Computed values

| crystal | system | theory | remark | result |
|---|---|---|---|---|
| Cl-transfer step from adsorbed AlCl₂ to the Mo(111) surface, AlCl₂* → AlCl* + Cl* | - | RPBE//rev-vdW-DF2 | this method puts whole depositions too far uphill | reaction energy relative to isolated adsorbed species, without coadsorbate interactions -0.21 eV |
| clean (001) surface of C54-TiSi₂ | reaction [C2H5O]* + MoO2Cl2 → Cl* + [C2H5O]MoO2Cl at a full inhibitor layer of ethanol (bound by EtOH → C2H5O* + H*; 5.1 per nm²), 1.57 nm² supercell | rev-vdW-DF2//r²SCAN+rVV10 | not checked against measurements; other bonds change too; the slab has a lower form | reaction energy from the separated reactants to the adsorbed products -0.48 eV; ΔE_r for non-interacting reactants going to non-interacting products -0.07 eV |
| bare Ru(0001) slab | reaction benzotriazole → C6H5N3* (with its ring open), 1.01 nm² supercell | optB88-vdW//r²SCAN+rVV10 | not checked against measurements | reaction energy from the separated reactants to the adsorbed products, with the surface annealed -3.76 eV |
| bare Co(0001) slab | reaction [C2H3O2]* + MoO2Cl2 → Cl* + [C2H3O2]MoO2Cl* at a full inhibitor layer of acetic acid (bound by AcOH → C2H3O2* + ½ H2; 6.8 per nm²), less one molecule per cell,, 1.47 nm² supercell | optB88-vdW//r²SCAN+rVV10 | not checked against measurements | reaction energy from the separated reactants to the adsorbed products -1.55 eV |
| methylated amorphous SiO2 (a model of SiOCH), with 2.8 Si-CH3 and 1.4 OH per nm² | reaction O-H* + SiH3(NiPr2) → O-SiH2(NiPr2)* + H2 (SiH3(NiPr2) = (diisopropylamino)silane), 1.45 nm² cell | ωB97M-V//r²SCAN+rVV10 | not checked against measurements; one patch of a glass that a learned potential made; the slab may have a lower form | reaction energy from the separated reactants to the adsorbed products -1.72 eV; ΔE_r for non-interacting reactants going to non-interacting products -1.66 eV; E_des of the gaseous product 0.06 eV |
| H-covered Si(001)-2×1 with rebonded SB steps | reaction SiHCl(g) + H* → SiH2Cl* (insertion in a surface bond) at a surface Si atom that is rebonded to a step, 4.73 nm² cell | RPBE//r²SCAN+rVV10 | not checked against measurements; other bonds change too; the product isn't quite the equation's | E(product) − E(separated reactants) -0.22 eV |
| the reaction cyclo[CH2CH2CH2CHCH]* → cyclo[CH2CH2CHCHCH]* + H* on Rh(111) | - | rev-vdW-DF2 | not checked against measurements | reaction energy relative to isolated adsorbed species, without coadsorbate interactions -0.28 eV |
| W(110) bearing 0.9 terrace Cl per nm² | etch step *WOCl3 + *Cl → WOCl4(g) (the W is an adatom, and takes Cl from the terrace), 1.13 nm² surface cell | r²SCAN+rVV10 | not checked against measurements | overall reaction energy to the desorbed products 6.33 eV; ΔE_r to the lowest-energy adsorbed product found 1.42 eV; desorption energy of the gas-phase product from its most stable adsorbed configuration found 4.91 eV |